## single layer of SnS-type SnGeSeTe with Ge and Se in the upper sublayer and Sn and Te in the lower sublayer, polar initial guess, then relaxed
DFT-LDA results
remark: not checked against measurements; another form is lower than the polar one
valence band edge referenced to the upper vacuum level: -4.536 eV
EC − E_vac,top: -3.870 eV